Computed values

germanium dangling bond with two Ge neighbors and one O neighbor, near the interface between Ge(001) and Al2O3, 0.3 Å into the Ge from interface 2, the lower (001) face of Ge against Al2O3, total charge 0, reaction: Ge• + HF → Ge-F + H | HISS (remark: one path at one site in one model; the released atom ends up bonded, not free; the start is hardly a minimum; not checked against measurements) | E_TS − E_IS: 0.02 eV | energy difference between final and initial states, E_f − E_i: -0.20 eV